DFT results

An O atom (bonded to 1 In and 2 Ga; 2.73 Å from the defect) at an O vacancy (charge +2; the missing O was bonded to 2 In and 1 Zn; nearest metals In at 2.2 Å, Zn at 2.5 Å, Ga at 2.9 Å, In at 3.4 Å and Zn at 3.5 Å) in a-InGaZnO₄ (cooling rate 3 K/ps) was studied in HSE06 on r²SCAN geometries (remark: such values missed their lab check; a learned potential made the glass), where its ¹⁷O quadrupole coupling constant (C_Q) equals 5.82 MHz.